First-principles data

At the Boltzmann equation in r²SCAN level, Hg2GeS4 in I-42m shows a Tr(κL)/3 (r2SCAN, T = 300 K) of 0.58 W/(m K). According to Boltzmann equation in r²SCAN, chalcopyrite CuGaSe2 in I-42d (temperature: 300) has a Tr(κL)/3 (r2SCAN, T = 300 K) of 8.3 W/(m K), a smallest principal value of the lattice thermal conductivity tensor at 300 K from the Boltzmann transport equation with r²SCAN of 8.13 W/(m K), a ratio of maximum to minimum directional lattice thermal conductivity at 300 K from the Boltzmann transport equation with the r2SCAN functional of 1.07, an average frequency-normalised phonon linewidth at 300 K (Boltzmann transport, r2SCAN) of 1.7 % and a fractional contribution of intermode tunnelling to κph at T = 300 K from the phonon Boltzmann equation in r2SCAN of 2 %. According to Boltzmann equation in r²SCAN, spinel sodium tungstate (temperature: 300) has a Tr(κL)/3 (r2SCAN, T = 300 K) of 2.42 W/(m K), a smallest principal value of the lattice thermal conductivity tensor at 300 K from the Boltzmann transport equation with r²SCAN of 2.42 W/(m K), a ratio of maximum to minimum directional lattice thermal conductivity at 300 K from the Boltzmann transport equation with the r2SCAN functional of 1.00, an average frequency-normalised phonon linewidth at 300 K (Boltzmann transport, r2SCAN) of 3.1 % and a fractional contribution of intermode tunnelling to κph at T = 300 K from the phonon Boltzmann equation in r2SCAN of 13 %. At the Boltzmann equation in r²SCAN level, NaCdSb in F-43m (temperature: 300) shows a Tr(κL)/3 (r2SCAN, T = 300 K) of 2.05 W/(m K), a smallest principal value of the lattice thermal conductivity tensor at 300 K from the Boltzmann transport equation with r²SCAN of 2.05 W/(m K), a ratio of maximum to minimum directional lattice thermal conductivity at 300 K from the Boltzmann transport equation with the r2SCAN functional of 1.00, an average frequency-normalised phonon linewidth at 300 K (Boltzmann transport, r2SCAN) of 2.8 % and a fractional contribution of intermode tunnelling to κph at T = 300 K from the phonon Boltzmann equation in r2SCAN of 2 %. According to Boltzmann equation in r²SCAN, RuAs2O6 in P-31m (temperature: 300) has a Tr(κL)/3 (r2SCAN, T = 300 K) of 32.9 W/(m K), a smallest principal value of the lattice thermal conductivity tensor at 300 K from the Boltzmann transport equation with r²SCAN of 28.38 W/(m K), a ratio of maximum to minimum directional lattice thermal conductivity at 300 K from the Boltzmann transport equation with the r2SCAN functional of 1.24, an average frequency-normalised phonon linewidth at 300 K (Boltzmann transport, r2SCAN) of 0.6 % and a fractional contribution of intermode tunnelling to κph at T = 300 K from the phonon Boltzmann equation in r2SCAN of 1 %. According to Boltzmann equation in r²SCAN, Ra2MoO5 (radium molybdenum oxide) in Pna2_1, #33 (temperature: 300) has a Tr(κL)/3 (r2SCAN, T = 300 K) of 1.15 W/(m K), a smallest principal value of the lattice thermal conductivity tensor at 300 K from the Boltzmann transport equation with r²SCAN of 0.97 W/(m K), a ratio of maximum to minimum directional lattice thermal conductivity at 300 K from the Boltzmann transport equation with the r2SCAN functional of 1.47, an average frequency-normalised phonon linewidth at 300 K (Boltzmann transport, r2SCAN) of 3.5 % and a fractional contribution of intermode tunnelling to κph at T = 300 K from the phonon Boltzmann equation in r2SCAN of 24 %. At the Boltzmann equation in r²SCAN level, KYS2 in R-3m (temperature: 300) shows a Tr(κL)/3 (r2SCAN, T = 300 K) of 5.1 W/(m K), a smallest principal value of the lattice thermal conductivity tensor at 300 K from the Boltzmann transport equation with r²SCAN of 3.03 W/(m K), a ratio of maximum to minimum directional lattice thermal conductivity at 300 K from the Boltzmann transport equation with the r2SCAN functional of 2.01, an average frequency-normalised phonon linewidth at 300 K (Boltzmann transport, r2SCAN) of 1.3 % and a fractional contribution of intermode tunnelling to κph at T = 300 K from the phonon Boltzmann equation in r2SCAN of 2 %. At the Boltzmann equation in r²SCAN level, GeSi2O6 in C2, #5 (temperature: 300) shows a Tr(κL)/3 (r2SCAN, T = 300 K) of 6.9 W/(m K). According to Boltzmann equation in r²SCAN, YAgO2 (yttrium silver oxide) in R-3m, #166 (temperature: 300) has a Tr(κL)/3 (r2SCAN, T = 300 K) of 15.9 W/(m K), a smallest principal value of the lattice thermal conductivity tensor at 300 K from the Boltzmann transport equation with r²SCAN of 13.68 W/(m K), a ratio of maximum to minimum directional lattice thermal conductivity at 300 K from the Boltzmann transport equation with the r2SCAN functional of 1.49, an average frequency-normalised phonon linewidth at 300 K (Boltzmann transport, r2SCAN) of 2.2 % and a fractional contribution of intermode tunnelling to κph at T = 300 K from the phonon Boltzmann equation in r2SCAN of 1 %. At the Boltzmann equation in r²SCAN level, 2H-CuInO2 in P63/mmc (temperature: 300) shows a Tr(κL)/3 (r2SCAN, T = 300 K) of 29.7 W/(m K). According to Boltzmann equation in r²SCAN, BeO in F-43m (temperature: 300) has a Tr(κL)/3 (r2SCAN, T = 300 K) of 458 W/(m K), a smallest principal value of the lattice thermal conductivity tensor at 300 K from the Boltzmann transport equation with r²SCAN of 458.44 W/(m K), a ratio of maximum to minimum directional lattice thermal conductivity at 300 K from the Boltzmann transport equation with the r2SCAN functional of 1.00, an average frequency-normalised phonon linewidth at 300 K (Boltzmann transport, r2SCAN) of 0.2 % and a fractional contribution of intermode tunnelling to κph at T = 300 K from the phonon Boltzmann equation in r2SCAN of 0.0 %. Experimentally, BeO (P63mc) has a thermal conductivity of 2.2 W/(cm K), or 220 W/(m K) (ceramic, 99.5% BeO). At the Boltzmann equation in r²SCAN level, irarsite (IrAsS) in P2_13, #198 (temperature: 300) shows a Tr(κL)/3 (r2SCAN, T = 300 K) of 35.6 W/(m K).